{"compound": "MgSnN₂ (magnesium tin nitride)", "space_group": "P3m1, no. 156", "system": "at 16 GPa", "method": "DFT-PBEsol", "(V − V_0)/V_0 [%]": -9.879}
{"compound": "Ga3Al3N4Sb2", "space_group": "P3m1", "system": "at 4 GPa", "method": "rev-vdW-DF2", "(V − V_0)/V_0 [%]": -5.070}
{"compound": "CaSc₂Sn₂", "space_group": "P4mm, no. 99", "system": "at 6 GPa", "method": "DFT-PBEsol", "(V − V_0)/V_0 [%]": -14.36}
{"compound": "SnCdO₂", "space_group": "P4mm, no. 99", "system": "at 2 GPa", "method": "rev-vdW-DF2", "(V − V_0)/V_0 [%]": -4.619}
{"compound": "Cu₂CdSnTe₄", "space_group": "I4̄2m, no. 121", "system": "at 1.5 GPa", "method": "DFT-PBEsol", "(V − V_0)/V_0 [%]": -2.709}
{"compound": "Sc₂InN₃", "space_group": "P3̄m1, no. 164", "system": "at 3 GPa", "method": "DFT-PBE", "(V − V_0)/V_0 [%]": -1.547}
{"compound": "NaScHf₂O₆", "space_group": "Pmm2, no. 25", "system": "at 3 GPa", "method": "DFT-PBEsol", "(V − V_0)/V_0 [%]": -2.043}
{"compound": "Cd2SeTe", "space_group": "P-6m2", "system": "at 1.5 GPa", "method": "DFT-PBE", "(V − V_0)/V_0 [%]": -2.634}